First-principles data

| Crystal | Case | Theory | Remark | Result |
|---|---|---|---|---|
| clean Pt(111) | C atom (in C3H9Si; bonded to 3 H and Si; one of 3 alike) of reacted SiMe3Cl (split into C3H9Si (on Pt) and Cl (on Pt)), coverage 0.94 per nm² | r2SCAN ΔSCF on r2SCAN+rVV10 geometries | its lab check passed, but had no case like this; other products may be lower | Fermi-referenced C 1s XPS binding energy calibrated to a single measured peak 282.90 eV |
| clean Ru(0001) | butanal adsorbed, 1.01 nm² cell, gas at 10 Pa | transition-state theory on r2SCAN+rVV10 | - | log10(θ) at adsorption-desorption equilibrium for the intact molecule, 250 °C, reactions ignored 0.0 |
| gaseous In(SiH3) | name: (silyl)indium | ωB97M-V//ωB97X-D3(BJ) | - | In 5p weight in the excess-electron MO of the relaxed anion 92 %; root-mean-square orbital radius r_rms of the excess electron (relaxed anion) 2.6 Å |
| dissociation Al(C₂H₅)(acac)* → Al(C₂H₅)* + acac* on the Al/Rh-terminated RhAl(110) surface | acac: acetylacetonate | rev-vdW-DF2 | this method puts whole depositions too far uphill | ΔE_rxn (species adsorbed separately) 0.88 eV |
| free-standing single layer of 1T-ZrSe₂ with one Se atom missing | - | DFT-HSE06 | a carrier spreads over the cell; such sites, shapes and spins missed their lab check | μ_spin, net, at charge +1 1 Bohr magnetons |
| amorphous InGaO_x (In/Ga = 1/5) | O atom (of a hydroxyl; neighbours Ga at 1.89 Å (which has 4 O), Ga at 2.00 Å (5 O); H at 0.967 Å; 0.97 Å from the defect) at interstitial H (charge +1; as a hydroxyl; nearest metals Ga at 2.5 Å, Ga at 2.5 Å, Ga at 2.7 Å, Ga at 2.8 Å and Ga at 3.1 Å) | DFT-r2SCAN | not checked against measurements; a learned potential made the glass; without the cell's charged background, about 0.2 eV higher per unit of positive charge; with the core hole its sign may differ | O 1s XPS binding energy shift (initial-state approximation) referenced to the mean of all O sites in the defect-free film 0.98 eV; initial-state O 1s core-level shift (CLS) from the same atom's binding energy in the pristine structure 1.25 eV |
| amorphous Al₂O₃ film surface with an areal OH density of 7.2/nm² | MoO2Cl2 adsorbed on a full inhibitor layer of phenol (bound by phenol + OH* → C6H5O* + H2O; 3.6 per nm²), less one molecule per cell,, 1.11 nm² cell | transition-state theory on r2SCAN+rVV10 | not checked against measurements; one patch of a glass that a learned potential made; the slab has a lower form; with estimated vibrations | Arrhenius activation energy for molecular desorption (400 °C) 1.07 eV; log10(A_des / s⁻¹) for molecular desorption at 400 °C 18.0; log10 of the first-order rate constant for molecular desorption in s⁻¹ at 250 °C 7.7; log10 of the first-order rate constant for molecular desorption in s⁻¹ at 400 °C 10.0; log10 of the first-order rate constant for molecular desorption in s⁻¹ at 550 °C 11.5 |
| wet-etch reaction in which aqueous OH⁻ breaks the Si-Si bond of silicon modeled as a Si(OH)F₂-SiH₃ cluster | 3 further explicit waters, etchant at 1 mol/L, associative path | ωB97M-V/SMD//B3LYP-D4 | this method missed its lab check | free energy of the pre-reaction complex with respect to the isolated reactants at 25 °C -32.0 kJ mol⁻¹; Gibbs free energy of the first transition state (Si-O bond formation and 2 H transfers) relative to the separated reactants at 25 °C 18.6 kJ mol⁻¹; G_rel of the intermediate (adduct, 25 °C, separated reactants as reference) -51.9 kJ mol⁻¹; relative Gibbs free energy of transition state 2 at 25 °C (Si–Si bond cleavage and H transfer, separated reactants taken as zero) -2.5 kJ mol⁻¹; free energy of the product complex with respect to the isolated reactants at 25 °C -167.2 kJ mol⁻¹ |
| the Al adatom on Al/Cu-terminated C2/m CuAl(100) | ideal cut, lowest-energy termination, cell with β = 125° | RPBE | not checked against measurements; this ideal face wouldn't be stable in equilibrium | effective formation energy with chemical potentials set by the stoichiometric bulk crystal at 300 °C 0.38 eV |
| a-Si₃N₄ with an areal density of 4.3 per nm² for NH₂ and 4.3 per nm² for NH | reaction [C2H3O2]* + Hf(NEtMe)4 → NEtMe* + [C2H3O2]Hf(NEtMe)3 (Hf(NEtMe)4 = tetrakis(ethylmethylamido)hafnium) at a full inhibitor layer of acetic acid (bound by AcOH + NH2* → C2H3O2* + NH3; 4.3 per nm²), less one molecule per cell,, 1.16 nm² cell | rev-vdW-DF2//r2SCAN+rVV10 | not checked against measurements; its edge-sharing tetrahedra may be unusually reactive; one patch of a glass that a learned potential made; the slab has a lower form | ΔE, separated reactants → adsorbed products -1.52 eV; net reaction energy with reactants and products at infinite separation -0.69 eV |
| a-InGaZnO₄ (cooling rate 3 K/ps) | O atom (bonded to 2 In, 1 Ga and 1 Zn; 2.90 Å from the defect) at an O vacancy (charge +2; the missing O was bonded to 3 In and 1 Zn; nearest metals In at 2.2 Å, In at 2.3 Å, In at 2.6 Å, Zn at 2.7 Å and Ga at 3.1 Å) | DFT-r2SCAN | not checked against measurements; a learned potential made the glass; without the cell's charged background, about 0.2 eV higher per unit of positive charge; with the core hole its sign may differ | O 1s XPS binding energy shift (initial-state approximation) referenced to the mean of all O sites in the defect-free film 0.01 eV; initial-state O 1s core-level shift (CLS) from the same atom's binding energy in the pristine structure 0.35 eV |
| amorphous form of Ga₂O₃ | O atom (bonded to 3 Ga at 1.85 to 1.93 Å) (the higher in coupling of 2 such), defect-free, quenched sample 3 | HSE06 on r2SCAN geometries | such values missed their lab check; a learned potential made the glass | ¹⁷O quadrupolar coupling constant C_Q 6.07 MHz |